TPSS run on rock salt YN, (110) slab, slab thickness = 6.9 Å finished: electron affinity (EA) = 1.66 eV
DFT-r2SCAN run on matlockite-type SrFBr (space group P4/nmm), (100) surface, 10.4 Å film finished: electron affinity (EA) = 1.13 eV
HSE06@PBE run on potassium magnesium arsenide (KMgAs) (space group P6_3mc, #186), (11-20) slab, slab thickness = 8.9 Å finished: electron affinity (EA) = 1.88 eV
DFT-PBE run on InGaNSb (space group P3m1, #156), (11-20) slab, slab thickness = 7.7 Å finished: electron affinity (EA) = 4.19 eV
DFT-PBE run on diamond cubic Sn, (110) slab, hydrogen-terminated film, 4.6 Å thick finished: electron affinity (EA) = 3.49 eV
DFT-PBEsol run on lithium gallium oxide (LiGaO2) (space group P4_12_12, #92), (001) slab, slab thickness = 9.6 Å finished: electron affinity (EA) = 3.73 eV
DFT-PBEsol run on sodium cobalt fluoride (NaCoF4) (space group Cmmm, #65), (010) slab, slab thickness = 14.2 Å finished: electron affinity (EA) = 7.05 eV
DFT-r2SCAN run on magnesium cadmium chloride (MgCdCl4) (space group C2/m, #12), isolated sheet, layer count 1 finished: electron affinity (EA) = 3.37 eV